[r2SCAN] cubic Rh in Fm-3m, cubic, cleavage fracture on a (111) plane decorated with Ge_Rh substitutional defects, Γ_Ge = 4.0 nm⁻² (1 per 4 primitive 2D cells), cell charge q = 0, cleaved between atomic planes spaced by 2.19 Å (remark: not checked against measurements): rigid ΔW_sep per Ge atom (doped minus pure crystal) = -0.79 eV, ideal cleavage strength (rigid separation) = 31.0 GPa, relative change in cohesive strength (peak traction) vs. the pure crystal = -10.2 %